Calculated properties

| crystal | symmetry | functional | result |
|---|---|---|---|
| MnCo | Pm-3m | DFT-PBE | density 8.147 g/cm³; mean distance to the nearest neighbour 2.470 Å; lattice constant a 2.852 Å; mean distance from the Mn site to its 8 nearest neighbours 2.470 Å |
| trigonal Mn₃Co₆Ga₂Si | P-3m1 | DFT-PBEsol | density 8.618 g/cm³; mean distance to the nearest neighbour 2.393 Å; lattice constant a 3.964 Å; lattice constant c 9.714 Å; mean distance from the Si site to its 8 nearest neighbours 2.396 Å |